Hf3ZrO8 [I-42m]; r2SCAN; computed band gap: 5.04 eV
Fe4C13O12S4 [P-1]; HSE06; computed band gap: 3.71 eV
CoAu7Bi4Sb12 [R-3]; r2SCAN; computed band gap: 0.00 eV
KC3ON4H [C2/c]; PBE0; computed band gap: 4.53 eV
Al24SnGe4TcO48 [P2]; HSE06; computed band gap: 3.18 eV
NiK2Te2 [Immm]; HSE06; computed band gap: 1.28 eV
PtLa4Se3 [Cmmm]; HSE06; computed band gap: 0.00 eV
Nb21Ca6C26 [Fm-3m]; r2SCAN; computed band gap: 0.00 eV
Ga2TlZnRh4 [I4/mmm]; r2SCAN; computed band gap: 0.00 eV
Y7As3Se6 [P-31m]; HSE06; computed band gap: 0.96 eV
CsLi2NbS4 [Ama2]; HSE06; computed band gap: 3.39 eV
AgRbF4 [I4/mcm]; HSE06; computed band gap: 3.93 eV
silicon ditelluride [I2_13]; HSE06; computed band gap: 2.10 eV
CdNi3Mg8Sb3Te6 [P3m1]; r2SCAN; computed band gap: 0.00 eV
Sn2Ga14In13P27 [R3]; r2SCANh; computed band gap: 1.42 eV
CaTlB5O10 [P2_1/c]; HSE06; computed band gap: 4.00 eV